Simulation summary

Formula  Symmetry  System  Functional  Result
ZnIr2Sn2 intermetallic  No. 164  (0001) facet, 11.0 Å thick  PET-MAD-S 1.6 (machine-learned potential)  surface energy γ 0.87 J m⁻²
WMn2Pt9 intermetallic  No. 123  neutral H_i, 24-atom cell, chemical potentials of the pure elements  PBEsol  ΔEf 0.32 eV
Ga2SSeTe  No. 8  -  SevenNet-0+D3(BJ) (machine-learned potential)  cell volume per atom 24.8 Å³ per atom
calcium hexafluorotitanate(001)  No. 225  12.3 Å thick  BEEF-vdW  electron affinity 5.04 eV